Calculated properties

According to DFT-PBEsol, Al in Fm-3m (+1% biaxial strain in the (001) plane) has a density of states within about 0.2 eV of the Fermi energy of 0.389 states/eV per atom, an average electron speed at the Fermi level of 14.91 10⁵ m/s and an avg. in-plane stress (+ = tension) of 1.908 GPa.
At the PET-OMat-S (machine-learned potential) level, MgCd2ZnSe4 in Pmmm, no. 47 (pressurized to 3 GPa) shows an atomic volume of 21.2 Å³/atom.
According to DFT-PBEsol, YAlO3 in R-3c has a lattice constant a of 5.257 angstrom, a c lattice constant of 12.60 angstrom, a theoretical density of 5.417 g cm⁻³, an average nearest-neighbour interatomic distance of 1.956 angstrom and a minimum pair distance r_min around Al sites of 1.888 angstrom. Experimentally, YAlO3 (orthorhombic perovskite, Pnma) has a density of 5.35 g/cm³.
At the DFT-PBEsol level, Cs2SrV4O12 in P4/mmm, no. 123 (+1.5% strain applied along the [001] axis) shows an electron effective mass of 2.22 m0.
At the DFT-PBE level, Fe2TiO4 in Fd-3m shows a largest local spin magnetic moment μ_spin of 3.502 μB. Experimentally, Fe2TiO4 (phase not stated) has an ordered moment of 4.2 μB (for Fe, 4.2 K).
According to DFT-PBE, ZrSiO4 in P2, no. 3 (remark: doubtful: it includes the strain energy of another functional's geometry) has a ΔEf of -2.92 eV/atom. Experimentally, ZrSiO4 (zircon, I41/amd) has a formation enthalpy of -2033.4 kJ/mol (298 K).
According to rev-vdW-DF2, α-PbO in P4/nmm, no. 129 has a min. optical phonon freq. at Γ (imag. as negative) of 81.72 cm⁻¹.
According to GW (G0W0@PBE), ScAlN2 in P4/mmm, no. 123 (+2% strain applied along the [100] axis) has a calculated energy band gap of 1.66 eV.